First-principles data

1. SbGa3N3As [#8]: DFT (LDA) (remark: doubtful: the gap is so narrow that the bands may be crossed or inverted) calculated band gap 0.06 eV
2. ZrBa2GeO6 [#123], cell parameters taken from Ba2ZrSnO6: vdW-DF3-opt2 calculated band gap 1.15 eV
3. InGeGaTe3 [#107], (100) in-plane biaxial strain of +1%: r²SCAN+SOC calculated band gap 0.00 eV
4. ZnBe3Se4 [#215], P = 10 GPa: DD-RSH-CAM calculated band gap 3.77 eV
5. HfSnPtS6 [P312]: rVV10 calculated band gap 0.92 eV
6. Ga2CaP2O7 [#155]: evGW0@r²SCAN calculated band gap 6.49 eV
7. Mg2AsN3 [#36]: DFT-HSE06 calculated band gap 4.11 eV
8. NiGaSn [F-43m]: N12 calculated band gap 0.00 eV